First-principles data

Zn on the Co site in NiCoIr<sub>2</sub> [I4/mmm, no. 139] (x_Zn = 11.1%) was studied in PBEsol (remark: doubtful), where its total spin moment m<sub>s</sub> of the cell equals 2.087 μ_B.
Ni on the Si site in chalcopyrite magnesium silicon phosphide [I-42d, no. 122] (substituted fraction x = 1/16) was studied in TM, where its total spin moment m<sub>s</sub> of the cell equals 1.996 μ_B and its largest on-site spin moment equals 0.751 μ_B.
Within r2SCAN, O substituting for F (next to 2 Ni and 1 Zn) in SrNi2ZnF8 [Cmmm] (1 in 32) is found to have a total spin moment m<sub>s</sub> of the cell of 17 μ_B and a largest on-site spin moment of 1.844 μ_B.
Within r2SCAN, a neutral Al vacancy (site 1 of 4) in Al<sub>4</sub>Ga<sub>3</sub>As<sub>7</sub> [Cm, no. 8] (periodic cell with 28 atoms) (remark: doubtful: the moment doesn't fit the electron count, so bands are partly filled on this k-mesh) is found to have a total spin moment m<sub>s</sub> of the cell of 1.145 μ_B and a largest on-site spin moment of 0.217 μ_B.
Br on the O site in LiNbO3-type magnesium metatitanate (substituted fraction x = 1/24) was studied in vdW-DF-C09, where its total spin moment m<sub>s</sub> of the cell equals 1 μ_B and its largest on-site spin moment equals 0.596 μ_B.
Within r2SCAN, a neutral Sr-on-Cs antisite defect in Bi<sub>2</sub>MgSrCs<sub>2</sub> [P-4m2, no. 115] (periodic cell with 24 atoms) (remark: doubtful) is found to have a total spin moment m<sub>s</sub> of the cell of 0.111 μ_B and a largest on-site spin moment of 0.022 μ_B.
Within r2SCAN, Pt on the Ga site in zincblende gallium(III) nitride [F-43m, no. 216] (substituted fraction x = 1/27) is found to have a total spin moment m<sub>s</sub> of the cell of 3 μ_B.
Within AM05, Nb on the Mg site in B1 magnesia (x_Nb = 3.7%) is found to have a total spin moment m<sub>s</sub> of the cell of 3 μ_B and a largest on-site spin moment of 2.202 μ_B.
A neutral O vacancy (next to 1 Ir and 5 Li) in Li3IrO4 [P-1] (32-atom cell) was studied in LAK (remark: doubtful), where its total spin moment m<sub>s</sub> of the cell equals 0.332 μ_B and its largest on-site spin moment equals 1.187 μ_B.
Within r2SCAN, a neutral Zn-on-Sn antisite defect in SnZnCu<sub>2</sub>O<sub>4</sub> [C2/m, no. 12] (periodic cell with 32 atoms) (remark: doubtful) is found to have a total spin moment m<sub>s</sub> of the cell of 2 μ_B and a largest on-site spin moment of 0.229 μ_B.
Te on the Mg site (site 2 of 2) in magnesium orthovanadate [Cmce, no. 64] (substituted fraction x = 1/6) was studied in PBEsol, where its total spin moment m<sub>s</sub> of the cell equals 2 μ_B and its largest on-site spin moment equals 0.497 μ_B.
Pb on the In site in InNi<sub>4</sub>U [F-43m, no. 216] (substituted fraction x = 1/4) was studied in LDA (remark: doubtful), where its total spin moment m<sub>s</sub> of the cell equals 0.854 μ_B.
Si substituting for Sb in In4P2AsSb [P-4m2] (1 in 4) was studied in LDA (remark: doubtful), where its total spin moment m<sub>s</sub> of the cell equals 0.259 μ_B and its largest on-site spin moment equals 0.114 μ_B.
Se on the Cl site (site 1 of 2) in SnCdNa<sub>2</sub>Cl<sub>6</sub> [R3, no. 146] (substituted fraction x = 1/24) was studied in r2SCAN+D3(BJ)-ATM, where its total spin moment m<sub>s</sub> of the cell equals 1 μ_B and its largest on-site spin moment equals 0.263 μ_B.
Within PBEsol, In substituting for Sn in a sheet of SnO2 (1 in 12) is found to have a total spin moment m<sub>s</sub> of the cell of 1 μ_B and a largest on-site spin moment of 0.081 μ_B.
Au on the Mg site in Al<sub>2</sub>MgGeO<sub>6</sub> [C2/c, no. 15] (substituted fraction x = 1/4) was studied in r2SCAN, where its total spin moment m<sub>s</sub> of the cell equals 1 μ_B and its largest on-site spin moment equals 0.473 μ_B.
F on the O site (next to 1 H and 1 P) in ferroelectric RDP (RDP) (substituted fraction x = 1/16) was studied in r2SCAN+D3(BJ)-ATM (remark: doubtful), where its total spin moment m<sub>s</sub> of the cell equals 0.404 μ_B and its largest on-site spin moment equals 0.009 μ_B.
As on the Te site (site 1 of 3) in Cd<sub>5</sub>MgTe<sub>6</sub> [P-4m2, no. 115] (substituted fraction x = 1/12) was studied in PBEsol+D3(BJ) (remark: doubtful), where its total spin moment m<sub>s</sub> of the cell equals 0.401 μ_B and its largest on-site spin moment equals 0.082 μ_B.
Within r2SCAN, Ca on the Na site (8-fold site) in UNa<sub>2</sub>TeO<sub>7</sub> [Ama2, no. 40] (substituted fraction x = 1/8) is found to have a total spin moment m<sub>s</sub> of the cell of 1 μ_B and a largest on-site spin moment of 0.300 μ_B.
Sb on the P site (site 1 of 2) in V<sub>2</sub>SrP<sub>4</sub>O<sub>14</sub> [P-1, no. 2] (substituted fraction x = 1/8) was studied in PBEsol, where its total spin moment m<sub>s</sub> of the cell equals 8 μ_B and its largest on-site spin moment equals 1.666 μ_B.
Within optB86b-vdW, Pd substituting for Mo in α-MoO3 [Pnma] (12.5% Pd) is found to have a total spin moment m<sub>s</sub> of the cell of 2.002 μ_B and a largest on-site spin moment of 0.793 μ_B.
Cu substituting for Fe (next to 8 Fe) in Fe9PtNi2 [P4/mmm] (1 in 18) was studied in r2SCAN (remark: doubtful: the cells may differ in a second way, such as a distortion that only some of them made, so their differences needn't come from the stated change), where its total spin moment m<sub>s</sub> of the cell equals 50.79 μ_B.
Within r2SCAN, a neutral H vacancy in RbInBiH [R3m] (32-atom cell) (remark: doubtful: the moment doesn't fit the electron count, so bands are partly filled on this k-mesh) is found to have a total spin moment m<sub>s</sub> of the cell of 0.853 μ_B and a largest on-site spin moment of 0.144 μ_B.
In on the Zn site in Ti<sub>2</sub>ZnMnO<sub>6</sub> [R3, no. 146] (substituted fraction x = 1/4) was studied in PBEsol, where its total spin moment m<sub>s</sub> of the cell equals 19 μ_B and its largest on-site spin moment equals 4.009 μ_B.